First-principles data

- amorphous SiO2 surface with an OH density of 4.1 nm⁻², MoO2Br2 adsorbed on a full inhibitor layer of (dimethylamino)trimethylsilane (bound by SiMe3(NMe2) + H* → SiC3H9* + C2H7N; 2.8 per nm²), less one molecule per cell,, surface cell area 1.45 nm²: rev-vdW-DF2//r2SCAN+rVV10 (remark: not checked against measurements; one patch of a glass that a learned potential made; the slab has a lower form) molecular adsorption energy (negative if bound) -0.47 eV